| compound | space group | theory | remark | result | experimental value |
|---|---|---|---|---|---|
| germanium(IV) sulfide | Ibam | r²SCAN | - | density 2.67 g/cm^3; formation energy with respect to competing phases 29 meV/atom; cohesive energy 3.64 eV/atom | GeS2 (orthorhombic, Fdd2): density 3.01 g/cm³ (298 K); GeS2 (phase not stated): cohesive energy 3.63 eV per atom (heats of formation) |
| Co3RhSi2 | R-3m | r²SCAN | the magnetic order is undecided | highest magnetic moment on any atom 1.94 μ_B; net magnetization 0.00 T; spin polarization ratio at the Fermi energy (absolute value) 0.00 %; E(lowest non-FM order) − E(FM) -1 meV per magnetic atom | - |
| β-TeO2 | Pbca | r²SCAN | - | K_0 28 GPa | bulk modulus 51.3 GPa (orthorhombic) |
| ScRuMoO6 | P-421m | r²SCAN | the magnetic order is undecided | highest magnetic moment on any atom 0.90 μ_B; net magnetization 0.12 T; spin polarization ratio at the Fermi energy (absolute value) 98 %; E(lowest non-FM order) − E(FM) 0.0 meV per magnetic atom | - |
| SnNbO3 | P-1 | r²SCAN+rVV10 | - | density 5.38 g/cm^3; formation energy with respect to competing phases 148 meV/atom; cohesive energy 5.98 eV/atom | - |
| Mn2GeWO6 | P1 | r²SCAN+U | - | volume 11.2 Å³ per atom | - |
| Zn4TiO5 | Pm | r²SCAN+U | - | density 5.44 g/cm^3; formation energy with respect to competing phases 56 meV/atom; total DOS at the Fermi energy 0.09 per eV per atom | - |
| In2WN4 | R-3 | r²SCAN | - | net magnetic moment μ 0.00 Bohr magnetons per atom | - |
| Ti5Si | R32 | r²SCAN | - | density 4.58 g/cm^3; formation energy with respect to competing phases 53 meV/atom; cohesive energy 4.99 eV/atom; total DOS at the Fermi energy 0.73 per eV per atom | - |
| Ba2NiAs2 | P2_1/c | r²SCAN | - | density 5.43 g/cm^3; formation energy with respect to competing phases 33 meV/atom; cohesive energy 3.93 eV/atom; total DOS at the Fermi energy 0.25 per eV per atom | - |
| YIn3O6 | Ibca | r²SCAN | - | density 6.47 g/cm^3; formation energy with respect to competing phases 31 meV/atom; cohesive energy 5.16 eV/atom | - |
| AlCO4 | P-1 | r²SCAN+rVV10 | the magnetic order is undecided | highest magnetic moment on any atom 0.56 μ_B; net magnetization 0.09 T; E(lowest non-FM order) − E(FM) 0.0 meV per magnetic atom | - |